{"formula": "a-SiC:H with 42 at.% H (modeled as Si₄₀C₄₄H₆₀)", "case": "reaction Si-C + CH3OH → Si-OCH3 + H-C of one molecule with one Si-C bond, at one 1.89 Å bond picked as typical, with the attacked Si bonded to 4 C, and the leaving C to 2 H and 2 Si at angles of 105°, 107° and 115° to the bond", "xc": "PBE0-D3(BJ) on r2SCAN+rVV10 geometries", "remark": "the glass is a bond-switching model; the highest of 2 saddles; a higher saddle may lie on the way", "theoretical electronic gap of the cell at k = 0 in the transition state (TS) [eV]": 3.79}
{"formula": "Ge-Ge bond of the germanium cluster model Ge(GeH₃)₃-GeH₃ undergoing oxidation by H₂O₂ plus NH₃ in aqueous solution", "case": "3 further explicit waters, etchant at 1 mol/L, its parts already together, one-step oxidation", "xc": "ωB97M-V/SMD//B3LYP-D4", "remark": "this method missed its lab check; the change with temperature is unreliable; probably too high, as this functional overestimates saddles with a long O-O bond; ωB97M-V's barriers for Ge and SiGe are far above those from measured etch rates", "ΔG‡ at 80 °C (maximum rise in G from the reactants or any prior minimum) [kJ mol⁻¹]": 150.9, "log10 of the reaction rate per bond in 1/s from the Eyring equation at 80 °C with the preassociated etchant complex at 1 M": -9.4}
{"formula": "product complex (PC) for the ligand exchange WH(O)₂Cl(g) + SiH₄(g) → WH₂(O)₂(g) + SiH₃Cl(g)", "case": "singlet", "xc": "PW6B95-D3(BJ)//ωB97X-D3(BJ)", "remark": "not checked against measurements", "relative enthalpy ΔH at 298 K (isolated reactants taken as zero) [kJ mol⁻¹]": 33.1}
{"formula": "O vacancy with added F near the amorphous La₂O₃/amorphous SiO₂ interface", "case": "3.1 Å into the amorphous La2O3 from interface 1", "xc": "HSE06", "remark": "one site in one model; the glass itself may hold the carrier; this method missed its lab check", "(+1/0) charge transition level above the VBM of amorphous La₂O₃ [eV]": 4.14}
{"formula": "θ-Al₂O₃", "sg": "C2/m", "case": "(Sc_Al–V_Al) defect complex, in the lowest form on its migration path", "xc": "r2SCAN", "remark": "a rival form or path lies close; not checked against measurements", "lowest principal value of the elastic dipole tensor for q = -3, EF = E_VBM (positive = expansive) [eV]": -9.1, "intermediate principal value of the elastic dipole tensor (positive = expansive) for charge state -3, Fermi level at the VBM [eV]": 11.0, "largest principal value of the elastic dipole tensor in charge state -3 with the Fermi level at the VBM (positive for lattice expansion) [eV]": 18.8}
{"formula": "clean (101) face of TiO₂ in the anatase structure", "case": "C atom (bonded to H and 2 C, and to Ti of the surface; one of 2 alike) of intact adsorbed MgCp2, coverage 0.86 per nm²", "xc": "r2SCAN ΔSCF on r2SCAN+rVV10 geometries", "remark": "not checked against measurements; partly dissociated, with a bond stretched by over 18%", "C 1s binding energy minus that of C bonded to H, 2 C and Mg in gaseous MgCp2 [eV]": -1.33, "initial-state contribution to the C 1s core-level shift relative to C bonded to H, 2 C and Mg in gaseous MgCp2 [eV]": 0.22, "final-state component of the C 1s core-level shift (CLS) vs. C bonded to H, 2 C and Mg in gas-phase magnesocene [eV]": -1.55}
{"formula": "Si₃N₄ on polar-face Al₀.₂₅Ga₀.₇₅N", "case": "Si atom (bonded to 4 N at 1.71 to 1.87 Å; 1.9 Å from the defect's centre; 1.2 Å into the amorphous Si3N4 from the interface at the N face (000-1) of Al0.25Ga0.75N) at an N dangling bond (backed by two Ga and one Al) (charge -1; 0.7 Å into the Al0.25Ga0.75N from the interface at the N face (000-1) of Al0.25Ga0.75N) in a stack", "xc": "r2SCAN ΔSCF on HSE06 geometries", "remark": "atoms' shifts narrowly missed their lab check; one small model of the interface; the defect has rebonded away from its first site; the frozen core made Si's shifts 12% too large in test molecules", "Si 2p CLS vs. the same atom with the defect absent [eV]": -0.45}
{"formula": "third transition state in the aqueous cleavage of the Si-N bond of SiF2-NH in the ring SiF2NH(SiH2NH)3 (a cluster model of silicon nitride) by water", "case": "3 further explicit waters, in pure water, associative path; at this point: H transfer", "xc": "ωB97M-V/SMD//B3LYP-D4", "Wiberg index of the scissile Si–N bond to the leaving group": 0.62, "partial charge on the central Si from IAO population analysis [e]": 1.87, "IAO-derived partial atomic charge on the N being displaced [e]": -1.11}